DFT results

Task: estimate the r²SCAN result for Ta2Co2Ir3Rh [Fmmm].
Answer: softest optical mode frequency at q = 0 (negative if unstable) 66.25 cm^-1

Task: estimate the HSE result for Ru2PtPd [P4/mmm] (on the lattice of Fe2PtPd).
Answer: softest optical mode frequency at q = 0 (negative if unstable) 91.50 cm^-1